Computed values

Formula  Symmetry  System  Functional  Density of states within about 0.2 eV of the Fermi level [states/eV per atom]
SrCu4As2  R-3m  (10-10) surface, 4.9 Å film  LDA  0.576